DFT results

Formula, Symmetry, Case, Functional, Bader charge of As (one atom 1.8 Å from the defect's centre) [e], Bader charge of As (mean over 2 atoms 2.5 Å from the defect's centre) [e], Bader charge of As (one atom 3.4 Å from the defect's centre) [e], Bader charge of Al (mean over 2 atoms 3.4 Å from the defect's centre) [e], Bader charge of Al (one atom 3.7 Å from the defect's centre) [e], Bader charge of As (mean over 2 atoms 3.8 Å from the defect's centre) [e]
zinc-blende AlAs, F-43m, "Si on Al's site next to Si on Al's site, charge 0", DFT-r2SCAN, -1.41, -1.73, -1.73, 1.98, 1.97, -1.70